DFT results

LDA run on ScPt2In intermetallic, (110) slab, roughly 7 angstroms thick finished: density of states within about 0.2 eV of the Fermi level = 0.347 states/eV per atom